Calculated properties

crystal; symmetry; system; theory; remark; result
amorphous InGaZnO4 of low density (5.53 g/cm³); -; "O atom (bonded to 2 Ga and 1 Zn; 2.86 Å from the defect) at an O vacancy holding one H (charge +1; as H on metal; the missing O was bonded to 1 Ga and 2 Zn; nearest metals Ga at 1.7 Å, Zn at 1.8 Å, Zn at 2.4 Å, Zn at 3.3 Å and Zn at 3.4 Å)"; HSE06 on r2SCAN geometries; "such values missed their lab check; a learned potential made the glass"; electric quadrupole coupling constant C_Q of the O-17 nucleus 5.72 MHz
gaseous GaBr3(thf); -; name: tribromo(tetrahydrofuran)gallium; binary-encounter-Bethe (BEB) theory on Hartree-Fock orbitals with an ωB97M-V threshold; not checked against measurements; "rate coefficient for ionization by electron impact (Maxwell–Boltzmann distribution, k_BT_e = 2 eV) 5.9e-16 m³/s; rate coefficient for ionization by electron impact (Maxwell–Boltzmann distribution, k_BT_e = 3 eV) 5.1e-15 m³/s; rate coefficient for ionization by electron impact (Maxwell–Boltzmann distribution, k_BT_e = 5 eV) 3.4e-14 m³/s; rate coefficient for ionization by electron impact (Maxwell–Boltzmann distribution, k_BT_e = 10 eV) 1.7e-13 m³/s"
substitutional chlorine impurity (Cl_O) in amorphous In-Ga-Zn-O of composition In:Ga:Zn = 2:1:2; -; first coordination shell of the O site before defect formation: Ga 1.94 Å, Zn 1.98 Å, Zn 1.99 Å, In 2.22 Å; DD-PBE0; "a learned potential made the glass; not checked against measurements; one site in one model"; "energy of the oxygen vacancy filling reaction with half a molecule of Cl2 (defect charge 0 unfilled and +1 filled, Fermi level at the conduction band minimum, negative if favoured) -1.86 eV; energy of the oxygen vacancy filling reaction with half a molecule of Cl2 (defect charge +2 unfilled and +1 filled, Fermi level at the conduction band minimum, negative if favoured) -2.71 eV"
β-N4Si3; -; magnesium-oxygen pair (MgSi–ON), charge 0, spin 1/2, on the N site with 3 Si at a mean 1.74 Å, about C1 symmetry, nucleus: Mg with 3 N at 1.91 to 2.00 Å and 1 O at 1.96 Å, part of the defect, 2.0 Å from the atom with the most spin; PBEsol on HSE06 geometries; the isotropic part lacks core polarization; "²⁵Mg isotropic hyperfine coupling constant 2.40 MHz; magnesium-25 anisotropic HFCC b defined by A∥ = a_iso + 2b -0.14 MHz"
HfCp2Me2 adsorbed on hydroxylated α-Al2O3(0001), with 15.3 bridging OH per nm²; -; coverage 0.73 per nm², intact; ωB97M-V//r2SCAN+rVV10; not checked against measurements; adsorption energy, negative when adsorption is favourable -1.00 eV
NTi; Fm-3m, cubic; gold-on-titanium substitution (AuTi), Δμ_i ≤ 0 and vacancy E_f ≥ 0 as the only bounds on the rich limits, no limits from other compounds; r²SCAN; not checked against measurements; "Au impurity formation energy in the Ti-rich limit, referenced to bulk Au 7.57 eV; Au impurity formation energy in the N-rich limit, referenced to bulk Au 5.35 eV"
the gas-phase dissociative electron attachment e⁻ + GeEt2Cl2 → GeEtCl2 + C2H5⁻; -; -; r2SCAN-D4//ωB97X-D3(BJ); not checked against measurements; minimum energy thermochemically required for the reaction at 0 K 3.33 eV
B–O bond cleavage in adsorbed BO, leaving B* and O*, on IrAl(110) with mixed Al/Ir termination; -; -; harmonic transition-state theory on RPBE//rev-vdW-DF2; -; "lg(k_fwd/s⁻¹) at 200 °C -7.8; lg(k_fwd/s⁻¹) at 300 °C -4.2; lg(k_fwd/s⁻¹) at 400 °C -1.7; log10(k_rev/s⁻¹) at 300 °C, per site at unit coverages 5.7"
gaseous CF3CH=CHCF3; -; name: (E)-1,1,1,4,4,4-hexafluoro-2-butene; r2SCAN-D4//ωB97X-D3(BJ); -; adiabatic ionisation energy 11.16 eV
amorphous In-Ga-Zn-O (In:Ga:Zn = 3:1:1); -; "O atom (bonded to 1 In and 2 Ga; 2.86 Å from the defect) at interstitial H (charge -1; as a hydroxyl; nearest metals Ga at 2.4 Å, Zn at 2.7 Å, Ga at 2.8 Å, Zn at 2.8 Å and Zn at 3.0 Å)"; r²SCAN; "such values missed their lab check; a learned potential made the glass; it may ionize in a larger cell; metals trap two of the electrons, and in HSE06 such forms are almost never as stable as charge +1; includes a lasting rearrangement of the glass"; "electric quadrupole coupling constant C_Q of the O-17 nucleus 5.72 MHz; EFG tensor asymmetry 0.69"
wurtzite AlN alloyed with Yb at 4.17% of the cation sites; -; unstressed, disorder represented by a single Al46Yb2N48 quasirandom cell; r2SCAN+rVV10; -; "effective coordination number (ECN) of Al 4.0; average bond length of Al 1.894 Å; effective coordination number (ECN) of Yb 4.0; average bond length of Yb 2.143 Å; effective coordination number (ECN) of N 3.9; average bond length of N 1.897 Å"
the aqueous reaction SiF2(NH2)(NHSiH3) + H2O → SiH3(NH2) + SiF2(OH)(NH2); -; undissociated molecules at 1 mol/L in pure water, no explicit solvent; r2SCAN-D4/SMD//B3LYP-D4; checked against only a few measurements; Gibbs free energy of reaction at 25 °C -35.5 kJ mol⁻¹